Computed values

formula, symmetry, system, theory, result
Ba₂ZnGe₂O₇, "P4̄2₁m, No. 113", "substitutional F on the O site, 8f site, fractional coordinates 0.08, 0.18, 0.81", HSE06, trap level Et − Ev (+1/-1) 3.57 eV; trap depth Ec − Et (+1/-1) 1.47 eV
CaNi, "R3̄m, No. 166", -, r2SCAN+rVV10, μ_0M_s 0.027 T; spin polarization of the density of states at the Fermi level 30 %